Simulation summary

When an Y_Al-Li_Al pair in 2H-AlN (charge -1, spin 1/2, about Cs symmetry, nucleus: N with 3 Al at 1.82 to 1.84 Å and 1 Li at 1.95 Å, 3.08 Å from the atom with the most spin, mean of 2 alike) is calculated with PBEsol on HSE06 geometries (remark: the sign means little, as η is near 1), the quadrupolar coupling constant CQ for nitrogen-14 is -0.41 MHz.